optB88-vdW//rev-vdW-DF2 run on reaction Al(CH2CHCH2)(N(CH3)2)2* → Al(CH2CHCH2)(N(CH3)2)* + N(CH3)2* on Al/Rh-terminated RhAl(110) (remark: this method puts whole depositions too far uphill) finished: reaction energy with each species adsorbed separately = 0.31 eV
ωB97M-V//r²SCAN+rVV10 run on amorphous SiO2 film surface with an areal OH density of 4.1/nm², reaction W(CO)6 → W(CO)5* + CO, 1.45 nm² cell (remark: not checked against measurements; one patch of a glass that a learned potential made; the slab has a lower form) finished: reaction energy from the separated reactants to the adsorbed products = 0.06 eV, E(separated products) − E(separated reactants) = 0.17 eV, gaseous product desorption energy = 0.11 eV
rev-vdW-DF2 run on reaction (MeCp)* → cyclo[C(CH2)CHCHCHCH]* + H* on Ru(0001) (remark: not checked against measurements) finished: reaction energy with each species adsorbed separately = -0.59 eV
rev-vdW-DF2//r²SCAN+rVV10 run on amorphous WO3 with 4.1 OH/nm² (model of the native oxide on W), reaction O-H* + HfI4 → O-HfI3* + HI, 1.46 nm² cell (remark: not checked against measurements; one patch of a glass that a learned potential made) finished: reaction energy from the separated reactants to the adsorbed products = -1.02 eV, E(separated products) − E(separated reactants) = -0.69 eV, gaseous product desorption energy = 0.33 eV
optB88-vdW//r²SCAN+rVV10 run on amorphous HfO2 film surface with an areal OH density of 6.7/nm², reaction [C4H4N]* + HfCp(NMe2)3 → NMe2* + [C4H4N]Hf(C5H5)(NMe2)2 (HfCp(NMe2)3 = (cyclopentadienyl)tris(dimethylamido)hafnium) at a full inhibitor layer of pyrrole (bound by pyrrole + OH* → C4H4N* + H2O; 3.3 per nm²), 1.19 nm² cell (remark: not checked against measurements; one patch of a glass that a learned potential made) finished: reaction energy from the separated reactants to the adsorbed products = -1.28 eV, E(separated products) − E(separated reactants) = 0.10 eV
RPBE//rev-vdW-DF2 run on CH3OH(ads) → CH2OH(ads) + H(ads) on Rh(111) at a CO precoverage of 9.9 nm⁻², 1.01 nm² cell (remark: not checked against measurements) finished: reaction energy with each species adsorbed separately = 0.74 eV
RPBE//rev-vdW-DF2 run on reaction CH3CH2CH(a) → CH3CH2C(a) + H(a) on δ-Ni2Si(100), Ni termination, b < a < c axis convention (remark: not checked against measurements) finished: reaction energy with each species adsorbed separately = 0.42 eV
r²SCAN+rVV10//rev-vdW-DF2 run on CH3C(CH)NCHCHNC(CH2)CH3* → CH3C(CH)NCHCHNC(CH)CH3* + H* on Al/Ni-terminated NiAl(110) (remark: not checked against measurements) finished: reaction energy with each species adsorbed separately = -0.20 eV
ωB97M-V//r²SCAN+rVV10 run on amorphous Al2O3 film surface with an areal OH density of 7.2/nm², reaction [C6H6N]* + GaMe3 → Me* + [C6H6N]GaMe2 (GaMe3 = trimethylgallium) at a full inhibitor layer of aniline (bound by aniline + OH* → C6H6N* + H2O; 4.5 per nm²), 1.11 nm² cell (remark: not checked against measurements; one patch of a glass that a learned potential made; the slab has a lower form) finished: E(separated products) − E(separated reactants) = 2.26 eV
rev-vdW-DF2//r²SCAN+rVV10 run on Cl-passivated Si(100)-2×1 with each dimer atom bonded to one Cl, reaction Ge2H6 → GeH2(GeH3)* + H* (opening one of the surface's Si-Si bonds), 1.18 nm² cell (remark: not checked against measurements) finished: reaction energy from the separated reactants to the adsorbed products = 0.52 eV
rev-vdW-DF2//r²SCAN+rVV10 run on clean Si(001)-2×1, strained by +3.0% in its plane, reaction Ge (second layer) + Si (top layer) → Ge (top layer) + Si (second layer) (direct exchange between the top two layers; the two bonded atoms swap places directly, with no adatom or vacancy to help), 2.51 nm² cell (remark: not checked against measurements; a bare dimer is flat rather than buckled in some state; on this stretched face a flat dimer may be lower; other bonds change too) finished: reaction energy = -0.32 eV
optB88-vdW//rev-vdW-DF2 run on the reaction CH3CH2CHC* → CH3CHCHC* + H* on Al/Sc-terminated Al3Sc(111) (remark: not checked against measurements) finished: reaction energy with each species adsorbed separately = 0.20 eV
optB88-vdW//rev-vdW-DF2 run on the reaction Al(CH3)3Cl* + Ti(CH3)Cl2* → Ti(CH3)2Cl2* + Al(CH3)2Cl* on Al-terminated γ-TiAl(110) (remark: this method puts whole depositions too far uphill) finished: reaction energy with each species adsorbed separately = -0.76 eV
r²SCAN+rVV10//rev-vdW-DF2 run on elementary step SiH3I* + * → SiH3* + I* on TaSi2(10-12) with Si termination (remark: not checked against measurements; the surface itself rearranges) finished: reaction energy with each species adsorbed separately = -1.58 eV
ωB97M-V//r²SCAN+rVV10 run on β-Si3N4(0001) with 6.0 OH and 6.0 NH per nm², reaction O-H* + Hf(MeCp)2Me(OMe) → O-Hf(MeCp)2Me* + MeOH (Hf(MeCp)2Me(OMe) = methoxo(methyl)bis(methylcyclopentadienyl)hafnium), 1.50 nm² cell (remark: not checked against measurements; the slab has a lower form) finished: reaction energy from the separated reactants to the adsorbed products = -0.81 eV, E(separated products) − E(separated reactants) = -0.63 eV, reaction energy including product desorption, relative to the separated reactants, with the surface annealed = -0.76 eV, gaseous product desorption energy = 0.18 eV
rev-vdW-DF2 run on Si(CH3)2(OH)* → Si(CH3)(OH)* + CH3* on W(110) (remark: not checked against measurements) finished: reaction energy with each species adsorbed separately = -0.41 eV
HSE06-D3(BJ)//r²SCAN+rVV10 run on clean Ge(001)-(2×1) surface, reaction GeH2(g) → GeH2* (addition to dangling bonds; the Ge atom bridges the two sites) at the two atoms of one dimer (bare Ge and bare Ge), 2.56 nm² cell (remark: not checked against measurements) finished: E(product) − E(separated reactants) = -2.51 eV
rev-vdW-DF2 run on reaction Mo(PhMe)* + O* → Mo* + cyclo[C(CH3)(O)CHCHCHCHCH]* on Mo(110) (remark: this method puts whole depositions too far uphill) finished: reaction energy with each species adsorbed separately = 1.76 eV
rev-vdW-DF2 run on reaction HiPr-amd* → iPr-amd* + H* on Si-terminated NiSi2(111), HiPr-amd: N,N'-diisopropylacetamidine, iPr-amd: N,N'-diisopropylacetamidinate (remark: not checked against measurements) finished: reaction energy with each species adsorbed separately = -0.17 eV
optB88-vdW//r²SCAN+rVV10 run on bare TiN(100), reaction [C4H9S]* + Ru(dmbd)(CO)3 → [C4H9S]Ru(dmbd)(CO)2* + CO (Ru(dmbd)(CO)3 = tricarbonyl(2,3-dimethylbutadiene)ruthenium) at a full inhibitor layer of butanethiol (bound by BuSH → C4H9S* + ½ H2; 5.6 per nm²), less one molecule per cell,, 1.78 nm² cell (remark: not checked against measurements; a spectator ligand has slipped on or left its metal; the reference layer relaxed to a lower form; the separated products may be too high) finished: E(separated products) − E(separated reactants) = 1.93 eV
RPBE//rev-vdW-DF2 run on surface reaction NH3_ads → NH2_ads + H_ads on single-crystal Cu(111) (remark: not checked against measurements) finished: reaction energy with each species adsorbed separately = 0.71 eV
RPBE//rev-vdW-DF2 run on the reaction Ti(N(CH3)2)2Cl2* + AlH(CH3)2* → Ti(N(CH3)2)2Cl* + AlH(CH3)2Cl* on Al-terminated Al3Ti(110) (remark: this method puts whole depositions too far uphill) finished: reaction energy with each species adsorbed separately = -0.09 eV
rev-vdW-DF2 run on surface reaction CNH(ads) → NH(ads) + C(ads) on the Si/Ti-terminated (131) face of C54-TiSi2 (lattice parameters a < b < c) (remark: not checked against measurements; the surface itself rearranges) finished: reaction energy with each species adsorbed separately = -0.73 eV
r²SCAN on r²SCAN+rVV10 geometries run on hydrogenated amorphous silicon carbide (SiC:H) with 42% H (modelled as Si40C44H60), reaction Si-C + H2 → Si-H + H-C of one molecule with one Si-C bond, mean over 3 typical bonds (remark: the same calculation in r2SCAN+rVV10 missed its lab check on reaction energies; the glass is a bond-switching model) finished: energy of the product minus that of the free molecule plus the empty glass = 0.70 eV